First-principles data

| Crystal | Case | Method | Remark | ⁶⁷Zn quadrupolar coupling constant C_Q [MHz] | Asymmetry parameter of the nuclear quadrupole interaction |
|---|---|---|---|---|---|
| a-InGaZnO4 at a low density of 5.24 g/cm³ | Zn atom (neighbours O at 1.85, 1.92, 2.02 and 2.19 Å; nearest metal Zn at 2.76 Å; 2.3 Å from the defect) at an O vacancy (charge +2; the missing O was bonded to 2 In and 2 Zn; nearest metals In at 2.0 Å, Zn at 2.2 Å, Zn at 2.3 Å, Ga at 3.4 Å and Ga at 3.8 Å) | LAK on r2SCAN geometries | such values missed their lab check; a learned potential made the glass; includes a lasting rearrangement of the glass; the sign means little, as η is near 1 | -31.5 | 0.95 |